Calculated properties

formula	space group	system	method	density of states within about 0.2 eV of the Fermi energy [states/eV per atom]
Ga2PdRu	-	thin (110)-oriented layer, ca. 9 Å thick, outermost gallium exchanged for indium	rev-vdW-DF2	0.549
MoRh5Ga4	P4/mmm	(110) surface, 8.1 Å film	r2SCAN meta-GGA	0.599
MoW	Amm2	-	v2-sregTM	0.533
Zr2AuAl2	P4/mbm	(100) surface, 13.1 Å film	DFT (PBEsol)	0.619